DFT results

* oxygen interstitial close to the amorphous Al2O3/amorphous InGaZn4O7 interface, 0.7 Å into the amorphous Al2O3 from interface 1, bonded to 1 Al + 3 Zn at charge +1, bonded to 1 Al + 1 Ga + 1 Zn at charge -2: TASK (remark: one site in one model; one charge is only metastable; the glass itself may hold the carrier; the defect moves or rebonds away from this site; not converged with the cell's size; the same calculation in HSE06 missed its lab check) E(0/-1) − EV, with EV of amorphous InGaZn4O7 -0.14 eV
* Al on Hf's site near the interface of amorphous HfO2 on amorphous InGaZn4O7, 1.0 Å into the amorphous HfO2 from interface 1, at a site bonded to 5 O: HISS (remark: one site in one model; a metastable level in HSE06; the same calculation in HSE06 missed its lab check) E(0/-1) − EV, with EV of amorphous InGaZn4O7 1.52 eV